Computed values

Calculations on the band of the Zr-O stretch of OH bonded to Zr (mixed with the motion of the slab's own bonds; one mode per cell) at the reacting site after the step Zr-O-H* + HfCl4 → Zr-O-HfCl3* + HCl (earlier: ZrCl4 binds at O-H and loses Cl as HCl, then H2O replaces the grafted group's Cl with OH, releasing HCl (three times)) on α-cristobalite SiO2(101) with 4.9 single silanols per nm² (1.6 nm² cell) with r2SCAN+rVV10 (remark: such values missed their lab check in r2SCAN+rVV10; the product may have lower forms; less sure, as it couples to atoms that were held) yield a harmonic wavenumber of 644 cm-1 and a harmonic wavenumber with D in place of H of 627 cm-1.